wurtzite AlN (space group P63mc) | HLE17 | CBM effective mass 0.33 mₑ
CoCsS2 (space group R3m), constrained to the CsIrS2 lattice | r2SCAN+rVV10 | CBM effective mass 0.65 mₑ